rock salt InAs, Ir substitutional on In, 1 in 16; r2SCAN meta-GGA (remark: doubtful); energy of substitution: -0.13 eV
D0c AlPt₃, Pd substitutional on Al, 1 in 8; PET-OMat-S (machine-learned potential); energy of substitution: 3.03 eV
L12 Pd₃Fe, Mo substitutional on Fe, 1 in 8; r2SCAN+rVV10; energy of substitution: 0.42 eV
ramsdellite-type TiO₂, Rh substitutional on Ti, 1 in 8; HSE06 hybrid DFT (remark: doubtful: it includes the strain energy of another functional's geometry); energy of substitution: 7.78 eV
Y2AgZn4Al3 (C222), Mg substituting for Zn (site 2 of 3), 1 in 12; PET-OMat-S (machine-learned potential); energy of substitution: 0.60 eV
Ga₆NP₂As₃ (Pm, No. 6), In substitutional on Ga (site 6 of 6), 1 in 12; MACE-MPA-0 (machine-learned potential); energy of substitution: 0.71 eV
In₃Cu₂Ag₇ (Pm, No. 6), Cd substitutional on In (12-fold site), 1 in 9; HSE06 hybrid DFT; energy of substitution: 0.07 eV
Pd₂Si (P31m, No. 157), Ga substitutional on Si (site 2 of 2), 1 in 9; r2SCAN meta-GGA; energy of substitution: -0.02 eV
NiRhP (P4/nmm, No. 129), Al substitutional on Ni, 1 in 8; HSE06 hybrid DFT; energy of substitution: 1.81 eV
ScSrP (P4/nmm, No. 129), Cl substitutional on P, 1 in 8; HSE06 hybrid DFT; energy of substitution: 0.93 eV
AgSe₂NbO₇ (Cmcm, No. 63), Te substitutional on Se, 1 in 8; rVV10; energy of substitution: -0.85 eV
Au₂RhSc (P4/mmm, No. 123), Hf substitutional on Sc, 1 in 8; DFT (PBEsol); energy of substitution: 0.62 eV
Ag2HgSiS2Se2 (C2), Sb substituting for Se, 1 in 8; MACE-MPA-0 (machine-learned potential); energy of substitution: 1.05 eV
PtLa₈As₃Te₄ (R3̄m, No. 166), Se substitutional on Te (site 1 of 2), 1 in 8; PET-OMAD-S (machine-learned potential); energy of substitution: -0.63 eV
hexagonal Ga2S3 (P61), Cd substituting for Ga (site 2 of 2), 1 in 12; PET-OMat-S (machine-learned potential); energy of substitution: 1.07 eV
MgCaK₂As₂ (P4̄m2, No. 115), Sn substitutional on As, 1 in 8; r2SCAN+rVV10; energy of substitution: 2.20 eV
Co₃Ta (P6₃/mmc, No. 194), Ni substitutional on Co, 1 in 18; DFT (PBEsol); energy of substitution: -0.15 eV
K2Li2RhO4 (C2/m), Se substituting for O (3-fold site), 1 in 16; r2SCAN meta-GGA; energy of substitution: 2.79 eV
Ni₄RuSi₁₀ (C2/m, No. 12), Pt substitutional on Ni (site 2 of 2), 1 in 12; r2SCAN-L (remark: doubtful: it includes the strain energy of another functional's geometry); energy of substitution: -0.03 eV
L12 Rh₃Ta, Na substitutional on Ta, 1 in 8; r2SCAN meta-GGA; energy of substitution: 3.60 eV
SnS₂ (I4₁/amd, No. 141), Ir substitutional on Sn, 1 in 8; DFT (PBEsol) (remark: doubtful); energy of substitution: 0.05 eV
InAu₅ (P4/mmm, No. 123), Ga substitutional on In, 1 in 4; HSE06 hybrid DFT; energy of substitution: 0.16 eV
CsCl-type RuSi, Cu substitutional on Ru, 1 in 16; HSE06 hybrid DFT; energy of substitution: 3.34 eV
alpha2-AlTi₃, Pd substitutional on Al, 1 in 6; HSE06 hybrid DFT (remark: doubtful: it includes the strain energy of another functional's geometry); energy of substitution: 0.75 eV